Computed values

Within r²SCAN+rVV10, Ba2Pt2Sb (C2/c) is found to have a mean Bader charge (Ba) of 1.23 e, a mean Bader charge (Pt) of -1.03 e and a mean Bader charge (Sb) of -0.39 e. Nb$_5$V$_2$ (#139) was studied in r2SCAN, where its nearest neighbours (V–V) equals 2.74 Å, its nearest neighbours (Nb–V) equals 2.77 Å and its nearest neighbours (Nb–Nb) equals 2.84 Å.